Calculated properties

Crystal, Space group, Method, Shortest Bi–Se distance [Å], Shortest Bi–Bi bond length [Å]
laitakarite (Bi4Se3), R-3m, r²SCAN+rVV10, 2.89, 3.00